Computed values

When Ba3SrCa2S6 (space group Cm) is calculated with DFT (r2SCAN), the lattice parameter along the a axis is 22.57 angstrom, the lattice constant b is 4.319 angstrom, the cell length c is 7.493 angstrom, the ρ_calc is 3.722 g/cc, the mean nearest-neighbour (NN) spacing is 3.002 angstrom and the lattice parameter β (conventional cell) is 109.4 degrees. When YScInN₃ (space group P3m1, No. 156) is calculated with PET-OMAD-S (machine-learned potential), the Hill shear modulus is 98.08 GPa, the E_Hill is 248.3 GPa, the C11 is 335.5 GPa, the C12 is 110.0 GPa, the C13 is 93.70 GPa and the C33 is 324.1 GPa.